DFT results

formula & space group & theory & remark & result \\
\hline
Sc$_{2}$ZrTe$_{4}$ & P2$_{1}$/m, #11 & r2SCAN+rVV10 & - & mean surface energy of the equilibrium morphology 0.62 J/m²; fractional area of the dominant set of symmetry-equivalent faces on the Wulff polyhedron 21 %; equilibrium morphology flatness 1.4; elongation of the crystal's equilibrium form 1; Wulff crystal sphericity 0.92; formation energy at a particle size of 5 nm -1.168 eV/atom \\
Cs$_{2}$Na$_{10}$Pt$_{14}$Cu$_{8}$Zn & C2/m, #12 & DFT-r2SCAN & - & formation energy from the elements -0.27 eV/atom \\
Cu$_{2}$Al$_{2}$Te$_{3}$Se & C2, #5 & DD-r2SCANH with spin-orbit coupling & - & offset of the lowest direct gap above the band gap computed with DD-r²SCANH 0.00 eV \\
CaYZn$_{4}$ & Imm2, #44 & DFT-r2SCAN & - & ρ$_{calc}$ 5.37 g cm⁻³; ΔE vs. competing phases 6 meV/atom; cohesive energy 2.39 eV/atom; D(E$_{F}$) 0.55 per eV per atom \\
LiCo$_{3}$GeO$_{8}$ & R$\bar{3}$m, #166 & DFT-r2SCAN & - & bulk modulus B 81 GPa \\
ordered CdSe$_{0.75}$S$_{0.25}$ & P$\bar{4}$3m, #215 & DFT-r2SCAN & - & atomic volume 27.9 Å³ per atom \\
NdIr$_{2}$Si$_{2}$ & I4/mmm, #139 & DFT-r2SCAN & 4f moments left out & magnetic moment per atom 0.00 μB per atom \\
LiTaWO$_{6}$ & R3, #146 & DFT-r2SCAN & - & calculated smallest direct gap 3.46 eV \\
ordered Mg$_{0.8}$Cd$_{0.2}$S & I$\bar{4}$, #82 & an optimally tuned hybrid with spin-orbit coupling & - & calculated energy gap 4.99 eV \\
KHf$_{5}$Ta$_{3}$Sb$_{4}$S$_{24}$ & P312, #149 & DFT-r2SCAN & - & ρ$_{calc}$ 4.17 g cm⁻³; ΔE vs. competing phases 23 meV/atom; cohesive energy 4.89 eV/atom \\
Al$_{3}$BC$_{3}$ & P$\bar{3}$c1, #165 & derived from HSE06, and from the study of doping limits (r2SCAN, against HSE06's band edges) & - & width of the Fermi-level window between the doping limits 2.67 eV \\
NaPtRhO$_{4}$ & Pnma, #62 & DFT-r2SCAN & - & magnetic moment per atom 0.00 μB per atom \\